* B2 rubidium chloride, biaxially strained by -0.5% in the (110) plane: PBEsol+SOC (remark: doubtful) directionally averaged hole effective mass (harmonic mean) 1.377 m_0
* monoclinic ordered Ga₀.₅In₁.₅O₃ (Pm), ε_[100] = +1%, uniaxial: optB88-vdW (remark: doubtful) directionally averaged hole effective mass (harmonic mean) 2.116 m_0
* orthorhombic Cd₃Mg₄O₇ (Imm2), ε_[010] = +0.5%, uniaxial: mBJ directionally averaged hole effective mass (harmonic mean) 1.799 m_0
* zinc-blende Si₀.₅Ge₀.₅ (F-43m): GGA-PBEsol directionally averaged hole effective mass (harmonic mean) 0.147 m_0, G_VRH 57.49 GPa, Hill-averaged Young's modulus 139.4 GPa, elastic tensor component C11 138.2 GPa, elastic tensor component C12 52.29 GPa